DFT (PBEsol) gives rhombohedral Cu<sub>2</sub>Ge<sub>2</sub>STe<sub>3</sub> (R3m) (remark: without LO-TO splitting) a top optical phonon of 205 cm⁻¹.

r2SCAN meta-GGA predicts that monoclinic AuZrPO<sub>5</sub> (C2/c) (remark: doubtful) has a hole mass (harmonic mean over directions) of 3.065 m_e.

r2SCAN meta-GGA predicts that L21 MnFe<sub>2</sub>Ga (Fm-3m) (remark: not the ground state) has a density of 7.907 g/cm³, a mean distance to the nearest neighbour of 2.526 Å, a lattice constant a of 5.834 Å and a mean distance from the Fe site to its 8 nearest neighbours of 2.526 Å.

r2SCAN meta-GGA gives rhombohedral In<sub>5</sub>Ga<sub>2</sub>Sb<sub>5</sub>As<sub>2</sub> (R3m) (at 3 GPa) a computed band gap of 0.0 eV.